With GGA-PBEsol, we obtain for NbRuNiAl(110) surface (space group F-43m) (4.3 Å slab) a surface formation energy of 2.15 J/m2.